Sr3SbAs2 (P-62m)
functional: r²SCAN+rVV10 shifted to the HSE06 gap
direct optical absorption coefficient α at λ = 589 nm: 24 per μm

Li3EuMnN3 (R-3)
functional: r²SCAN shifted to the HSE06 gap
direct optical absorption coefficient α at λ = 589 nm: 13 per μm

Fr2AgCuF6 (I4/mmm)
functional: r²SCAN shifted to the HSE06 gap
direct optical absorption coefficient α at λ = 589 nm: 1.4 per μm

KNaCuP (P21/m)
functional: r²SCAN shifted to the HSE06 gap
direct optical absorption coefficient α at λ = 589 nm: 7.8 per μm